Calculated properties

amorphous SiO$_{2}$ surface with an OH density of 4.1 nm⁻², reaction O-[C4H12NSi]* + MoOF4 → O-MoOF3* + [C4H12NSi]F at a full inhibitor layer of bis(dimethylamino)dimethylsilane (bound by SiMe2(NMe2)2 + H* → SiC4H12N* + C2H7N; 2.1 per nm²), less one molecule per cell,, supercell area 1.45 nm², p$_{gas}$ = 10 Pa | transition-state theory on HSE06-D3(BJ)//r2SCAN+rVV10 (remark: not checked against measurements; an unconfirmed saddle; one patch of a glass that a learned potential made; the reference layer relaxed to a lower form; the slab has a lower form; with estimated vibrations) | log10 of the net rate per site in s⁻¹ at 250 °C, for this reaction in the absence of competing ones: -6.6 | log10 of the net rate per site in s⁻¹ at 400 °C, for this reaction in the absence of competing ones: -5.2 | log10 of the net rate per site in s⁻¹ at 550 °C, for this reaction in the absence of competing ones: -4.3